Simulation summary

formula, symmetry, theory, remark, volume per atom [Å³/atom]
H12 N6 O4 Pd1, C2/m, r2SCAN+rVV10, "doubtful: the cells may be in different spin or electronic states, so their differences needn't come from the stated change", 8.6